First-principles data

As measured, FLaS (tetragonal PbFCl type, P4/nmm) has a density of 5.54 g/cm³ (X-ray density).
Q: What does r2SCAN meta-GGA give for FLaS (space group R-3m)?
A: The cell parameter a is 4.278 Å, the lattice constant c is 26.41 Å, the calculated density is 4.521 g cm⁻³ and the mean nearest-neighbor separation is 2.685 Å.